Computed values

2H-silver; GFN1-xTB (tight binding); lowest optical phonon at the zone centre (negative if imaginary) 64.15 cm⁻¹
ordered Mo$_{0.75}$W$_{0.25}$S$_2$ (No. 187); GFN1-xTB (tight binding) (remark: doubtful: it relaxed to a cell whose proportions differ from the given one's by over 8%); lowest optical phonon at the zone centre (negative if imaginary) 13.79 cm⁻¹
PbCdCl4 (P2/m); rev-vdW-DF2; lowest optical phonon at the zone centre (negative if imaginary) 34.55 cm⁻¹
yttrium orthoaluminate (No. 167), +1% biaxial strain in the (0001) plane; GGA-PBEsol (remark: doubtful); lowest optical phonon at the zone centre (negative if imaginary) 42.89 cm⁻¹